DFT results

ScNbS2 (space group R-3m, rhombohedral), without spin polarization by r2SCAN -> ΔEf -1.36 eV/atom
MgTiNi2 (space group Fm-3m) by r2SCAN -> volumetric mass density 5.91 g/cm3, decomposition energy (negative if stable) 78 meV per atom, E_coh 4.19 eV/atom, D(EF) 0.74 per eV per atom
calcium magnesium oxide (CaMgO2) (space group Fd-3m, cubic) by r2SCAN+U -> ΔEf -3.08 eV/atom
potassium hexafluoromolybdate(III) (K3MoF6) (space group P21/c, monoclinic) by r2SCAN+U -> average volume per atom 17.4 A^3/atom